Calculated properties

DFT (r2SCAN) predicts that a Zn atom (bonded to 4 O; 3.91 Å from the defect) at interstitial H (charge -1; as H on metal; nearest metals Zn at 1.6 Å, In at 1.9 Å, Zn at 2.6 Å, Ga at 3.0 Å and In at 3.3 Å) in am-InGaZnO₄ (remark: not checked against measurements; a learned potential made the glass; usually not the lowest form at this charge; without the cell's charged background, about 0.2 eV higher per unit of positive charge; with the core hole its sign may differ) has an initial-state chemical shift of the Zn 1s binding energy from its mean in the defect-free film of 0.04 eV and a Zn 1s BE shift (initial state only, same atom, defective minus pristine) of 0.08 eV.

DFT (r2SCAN) gives a Zn atom (bonded to 4 O; 3.69 Å from the defect) at an O vacancy holding one H (charge +1; as H on metal; the missing O was bonded to 4 Zn; nearest metals Zn at 1.7 Å, Zn at 2.1 Å, Zn at 2.7 Å, Zn at 2.7 Å and Ga at 3.2 Å) in amorphous Ga-Zn-O with Ga:Zn = 1:5 (remark: not checked against measurements; a learned potential made the glass; without the cell's charged background, about 0.2 eV higher per unit of positive charge; with the core hole its sign may differ) an initial-state chemical shift of the Zn 1s binding energy from its mean in the defect-free film of 0.23 eV and a Zn 1s BE shift (initial state only, same atom, defective minus pristine) of 0.10 eV.

DFT (r2SCAN) gives a Zn atom (bonded to 5 O; 3.60 Å from the defect) at interstitial H (charge +1; as a hydroxyl; nearest metals Zn at 2.3 Å, Zn at 2.5 Å, Ga at 2.5 Å, In at 2.9 Å and Ga at 3.0 Å) in amorphous In-Ga-Zn oxide (In:Ga:Zn = 1:1:2) (remark: not checked against measurements; a learned potential made the glass; without the cell's charged background, about 0.2 eV higher per unit of positive charge; with the core hole its sign may differ) an initial-state chemical shift of the Zn 1s binding energy from its mean in the defect-free film of 0.11 eV and a Zn 1s BE shift (initial state only, same atom, defective minus pristine) of 0.22 eV.

DFT (r2SCAN) gives a Zn atom (bonded to 5 O; 3.27 Å from the defect) at an O vacancy (charge 0; the missing O was bonded to 2 In and 2 Zn; nearest metals In at 1.7 Å, Zn at 2.3 Å, In at 2.5 Å, Zn at 2.6 Å and Zn at 3.1 Å) in amorphous In-Zn-O with In:Zn = 1:3 (remark: not checked against measurements; a learned potential made the glass; it may ionize in a larger cell; includes a lasting rearrangement of the glass; with the core hole its sign may differ) an initial-state chemical shift of the Zn 1s binding energy from its mean in the defect-free film of -0.59 eV and a Zn 1s BE shift (initial state only, same atom, defective minus pristine) of -0.37 eV.

DFT (r2SCAN) predicts that a Zn atom (bonded to 4 O; to 5 O without the defect; 3.59 Å from the defect) at interstitial H (charge -1; as a hydroxyl; nearest metals Zn at 2.4 Å, Zn at 2.4 Å, Zn at 2.5 Å, In at 2.7 Å and In at 3.0 Å) in amorphous In-Zn-O with In:Zn = 1:1 (remark: not checked against measurements; a learned potential made the glass; it may ionize in a larger cell; metals trap two of the electrons, and in HSE06 such forms are almost never as stable as charge +1; without the cell's charged background, about 0.2 eV higher per unit of positive charge; with the core hole its sign may differ) has an initial-state chemical shift of the Zn 1s binding energy from its mean in the defect-free film of 0.23 eV and a Zn 1s BE shift (initial state only, same atom, defective minus pristine) of 0.46 eV.

DFT (r2SCAN) predicts that a Zn atom (bonded to 4 O; 2.54 Å from the defect) at interstitial H (charge +1; as a hydroxyl; nearest metals Zn at 2.5 Å, Zn at 2.7 Å, In at 2.7 Å, Zn at 2.7 Å and Ga at 2.8 Å) in amorphous In-Ga-Zn oxide (In:Ga:Zn = 1:3:6) (remark: not checked against measurements; a learned potential made the glass; includes a lasting rearrangement of the glass; without the cell's charged background, about 0.2 eV higher per unit of positive charge; with the core hole its sign may differ) has an initial-state chemical shift of the Zn 1s binding energy from its mean in the defect-free film of -0.02 eV and a Zn 1s BE shift (initial state only, same atom, defective minus pristine) of 0.20 eV.

DFT (r2SCAN) predicts that a Zn atom (bonded to 3 O; to 4 O without the defect; 1.74 Å from the defect) at an O vacancy (charge 0; the missing O was bonded to 2 In and 2 Zn; nearest metals Zn at 1.7 Å, In at 1.8 Å, In at 2.0 Å, Zn at 2.4 Å and Zn at 3.1 Å) in amorphous In-Ga-Zn oxide (In:Ga:Zn = 5:1:6) (remark: not checked against measurements; a learned potential made the glass; with the core hole its sign may differ) has an initial-state chemical shift of the Zn 1s binding energy from its mean in the defect-free film of 0.92 eV and a Zn 1s BE shift (initial state only, same atom, defective minus pristine) of 0.91 eV.

DFT (r2SCAN) predicts that a Zn atom (bonded to 5 O; to 4 O without the defect; 3.79 Å from the defect) at an O vacancy holding one H (charge -1; as H on metal; the missing O was bonded to 1 In and 3 Zn; nearest metals Ga at 1.5 Å, In at 1.8 Å, Zn at 2.5 Å, Zn at 2.6 Å and Zn at 3.3 Å) in amorphous mixed oxide of indium, gallium and zinc in the atomic proportions 1:1:4 (remark: not checked against measurements; a learned potential made the glass; metals trap two of the electrons, and in HSE06 such forms are almost never as stable as charge +1; without the cell's charged background, about 0.2 eV higher per unit of positive charge; with the core hole its sign may differ) has an initial-state chemical shift of the Zn 1s binding energy from its mean in the defect-free film of 0.34 eV and a Zn 1s BE shift (initial state only, same atom, defective minus pristine) of -0.05 eV.

DFT (r2SCAN) gives a Zn atom (bonded to 4 O; 2.90 Å from the defect) at interstitial H (charge -1; as H on metal; nearest metals In at 1.7 Å, Ga at 1.9 Å, Zn at 2.9 Å, Ga at 3.0 Å and Ga at 3.2 Å) in amorphous mixed oxide of indium, gallium and zinc in the atomic proportions 3:1:2 (remark: not checked against measurements; a learned potential made the glass; usually not the lowest form at this charge; without the cell's charged background, about 0.2 eV higher per unit of positive charge; with the core hole its sign may differ) an initial-state chemical shift of the Zn 1s binding energy from its mean in the defect-free film of -0.16 eV and a Zn 1s BE shift (initial state only, same atom, defective minus pristine) of -0.18 eV.

DFT (r2SCAN) predicts that a Zn atom (bonded to 4 O; 3.44 Å from the defect) at an O vacancy holding one H (charge +1; as H on metal; the missing O was bonded to 1 In, 1 Ga and 2 Zn; nearest metals In at 1.9 Å, Zn at 2.0 Å, Zn at 2.1 Å, Ga at 2.2 Å and Ga at 3.6 Å) in amorphous In-Ga-Zn oxide (In:Ga:Zn = 2:1:1) (remark: not checked against measurements; a learned potential made the glass; without the cell's charged background, about 0.2 eV higher per unit of positive charge; with the core hole its sign may differ) has an initial-state chemical shift of the Zn 1s binding energy from its mean in the defect-free film of -0.43 eV and a Zn 1s BE shift (initial state only, same atom, defective minus pristine) of 0.03 eV.